| Crystal | Space group | System | Theory | Remark | a_iso(⁷³Ge) [MHz] | Anisotropic ⁷³Ge hyperfine coupling constant b (A∥ = a + 2b) [MHz] |
|---|---|---|---|---|---|---|
| alpha-GaN | - | pair made of Ge replacing Ga and Mn replacing Ga, charge +1, spin 2, about C1 symmetry, nucleus: Ge with 4 N at 1.85 to 1.89 Å, part of the defect, 3.24 Å from the atom with the most spin | DFT-HSE06 | the isotropic part lacks core polarization | -1.84 | -0.11 |
| diamond-cubic Ge | - | substitutional Au, at the measured lattice, charge -2, spin 1/2, about Cs symmetry, nucleus: Ge with 4 Ge at 2.45 to 2.46 Å, 4.05 Å from the atom with the most spin, mean of 2 alike | r2SCAN on HSE06 geometries | sensitive to the k-mesh; the isotropic part lacks core polarization | -12.1 | -1.93 |
| rutile GeO2 | P42/mnm | vacancy of O next to a vacancy of O, charge +1, spin 1/2, about C2h symmetry, nucleus: Ge with 4 O at 1.86 to 1.97 Å, with the most spin, mean of 2 alike | r2SCAN on HSE06 geometries | the isotropic part lacks core polarization | -551 | -7.54 |
| 2H-AlN | - | pair made of Ge replacing Al and Zn replacing Al, charge +1, spin 1/2, about C1 symmetry, nucleus: Ge with 4 N at 1.83 to 1.88 Å, part of the defect, 3.76 Å from the atom with the most spin | r2SCAN on HSE06 geometries | the isotropic part lacks core polarization | 0.94 | -0.05 |
| zinc blende SiGe | F-43m | Fe replacing Si, an ordered alloy, charge 0, spin 2, about C3v symmetry, nucleus: Ge with 4 Si at 2.39 to 2.40 Å, 6.06 Å from the atom with the most spin, mean of 6 alike | DD-PBE0 on HSE06 geometries | the isotropic part lacks core polarization | -1.44 | -0.28 |
| alpha-Al2O3 | R-3c | pair made of Ge replacing Al and N replacing O, charge -1, spin 1/2, about C1 symmetry, nucleus: Ge with 1 N at 1.79 Å and 4 O at 1.98 to 2.21 Å, part of the defect and with the most spin | r2SCAN on HSE06 geometries | this charge is never the stable one; the isotropic part lacks core polarization | -1268 | -11.9 |
| C | Fd-3m | Ge on C's site next to O on C's site, charge -1, spin 1/2, about C1 symmetry, nucleus: Ge with 1 O at 1.71 Å and 4 C at 1.81 to 2.24 Å, part of the defect, 2.57 Å from the atom with the most spin | DFT-HSE06 | the isotropic part lacks core polarization | 6.09 | 0.41 |
| monoclinic ZrO2 | P2_1/c | pair made of Ge replacing Zr and Hf replacing Zr, charge +1, spin 1/2, about C1 symmetry, nucleus: Ge with 6 O at 1.85 to 2.15 Å, part of the defect, 2.88 Å from the atom with the most spin | r2SCAN on HSE06 geometries | the isotropic part lacks core polarization | -0.09 | -0.10 |